Computed values

Calculations on Cd4HfSnO8 (No. 10) with r²SCAN yield a formation enthalpy of -2.0 eV atom⁻¹.
Calculations on Pb3GeSn2 (Imm2) with PBEsol yield a formation enthalpy of 0.2 eV atom⁻¹.
Calculations on NaTiNBr (No. 160) with SCAN yield a magnetic moment per atom of 0.2 μB per atom.
Calculations on BeZn4Te5 (No. 119) with PET-OMAD-S (machine-learned potential) yield a G_VRH of 25.08 GPa, an E_Hill of 64.53 GPa, an elastic stiffness c11 of 88.56 GPa, an elastic stiffness c12 of 21.21 GPa, an elastic stiffness c13 of 40.09 GPa and an elastic stiffness c33 of 72.87 GPa.
Calculations on Mo2VReS8 (No. 187) with PBE+D3(BJ) yield a lattice constant a of 3.151 Å, a unit-cell parameter c of 23.69 Å, a D_calc of 5.586 g/cm3, a mean nearest-neighbour distance of 2.383 Å, a shortest S nearest-neighbour distance of 2.343 Å and a first-shell S bond distance (max.) of 2.403 Å.
Calculations on FePO3 (No. 160) (-1.5% (0001) biaxial strain, out-of-plane dimension fixed) with PBEsol yield a magnetic moment per atom of 0.0 μB per atom.
Calculations on NaLiI6O16 (P-4) with r²SCAN (remark: doubtful) yield an electron effective mass of 1.29 m_0.
Calculations on Li2TaNbO6 (R-3) (at 7.5 GPa) with PBE yield a volume strain ε_V of -4.650 %.
Calculations on ZrNb2N3 (No. 71) (+2% (001) biaxial strain, out-of-plane dimension fixed) with PBEsol yield a DOS within ~0.2 eV of E_F of 0.417 states/eV per atom, an E(ε) − E(0) of 18.40 meV atom⁻¹ and a mean in-plane stress (negative in compression) of 13.14 GPa.
With PBE+U, we obtain for ScMnGe2O7 (Cmme) a largest atomic spin magnetic moment of 3.840 μ_B.
With r²SCAN, we obtain for barium triselenide (No. 113) (biaxial ε_∥ = +2.25%, (001) plane) (remark: without LO-TO splitting) an ω_max(Γ) of 248 1/cm.
Calculations on Ta3WTiC5 (No. 44) with PBEsol yield a cell volume per atom of 11 A^3/atom.
Calculations on CuInSSe (No. 25) with MACE-MPA-0 (machine-learned potential) (remark: without LO-TO splitting) yield an ω_max(Γ) of 262 1/cm.
Calculations on CoAu2CuSn4 (P2/m) (+1.5% uniaxial strain along [001], other dimensions held) with PBEsol yield a computed band-gap energy of 0.0 eV.
Calculations on neodymium hexaboride (No. 221) with PBE yield a computed band-gap energy of 0.0 eV.
Calculations on Au4BN2Cl (P4/mmm) with PBEsol yield a DOS within ~0.2 eV of E_F of 0.188 states/eV per atom.
With LDA, we obtain for a freestanding sheet of InSbSeTe2 (biaxially strained in plane by -0.5%) (remark: doubtful) an E_vac − E_VBM of 5.6 eV.
Calculations on IrNi2Si6 (No. 164) with SevenNet-0 (machine-learned potential) yield a cell volume per atom of 14 A^3/atom.
Calculations on ilmenite magnesium metastannate with WC yield a hole effective mass m_h* harmonically averaged over directions of 1.924 m_0.
With PBE, we obtain for CsCl-type TiFe a D_calc of 6.709 g/cm3, a mean nearest-neighbour distance of 2.555 Å, a lattice constant a of 2.950 Å and a mean Fe-site bond distance (CN = 8) of 2.555 Å. Experimentally, it has a density of 6.5 g/cm³ (298 K, as-cast) and a = 2.978 Å (CsCl type, about 50 at% Fe).
With PBE, we obtain for TiBiLa2O6 (No. 146) a computed band-gap energy of 0.5 eV.
With r2SCAN+rVV10, we obtain for Pb2CrN2 (No. 139) a magnetic moment per atom of 0.4 μB per atom.
With PBE, we obtain for ReCoP (No. 62) ([010]–[100] shear strain: +3.38%) a DOS within ~0.4 eV of E_F of 0.804 states/eV per atom, an E(ε) − E(0) of 3.958 meV atom⁻¹ and a stress in shear of 3.242 GPa.
With r2SCAN+SOC, we obtain for BaCaTi2O6 (No. 225) a computed lowest direct band-gap energy E_dir of 2.226 eV.